1. interstitial H near the a-ZrO$_{2}$/a-Al$_{2}$O$_{3}$ interface, 1.7 Å from interface 1 in a-Al$_{2}$O$_{3}$, bonded to 1 O for q = +1 and to 1 Al for q = -1: TASK (remark: one site in one model; the same calculation in HSE06 missed its lab check) Fermi level above the amorphous ZrO$_{2}$ VBM at which charge states +1 and -1 have equal formation energy 3.47 eV